formula; system; method; remark; mean energy of the Te s level in the conduction band (above the valence band edge) [eV]; bottom of the Te s level in the conduction band (above the valence band edge) [eV]; top of the Te s level in the conduction band (above the valence band edge) [eV]; filling of the Te s level in the conduction band [%]; share on Te of the Te s level in the conduction band [%]
cubic SiC (3C, F-43m) with 3.12% of the silicon atoms replaced by tellurium (1.5×10²¹ cm⁻³); periodic array of neutral dopants, at the undoped r2SCAN lattice, site symmetry -43m, no spin-orbit coupling; HSE06 on r2SCAN geometries; "not checked against measurements; another form is close in energy, and other methods may prefer it"; 4.41; 4.41; 4.41; 0.0; 25